Computed values

Task: estimate the ωB97M(2) with measured sublimation enthalpies result for the reaction RuH2(PF3)4(g) + O3(g) → Ru(s) + 4 PF3(g) + O2(g) + H2O(g) (remark: the same calculation in ωB97M-V missed its lab check).
Answer: reaction enthalpy ΔH at T = 298 K -1.75 eV

Q: What does ωB97M(2) with measured sublimation enthalpies give for the reaction of Mo(CH2CHCHCH2)3 gas with 12 O2 gas to form solid molybdenum, 12 CO2(g) and 9 H2(g) (remark: the same calculation in ωB97M-V missed its lab check)?
A: The reaction enthalpy ΔH at T = 298 K is -51.46 eV.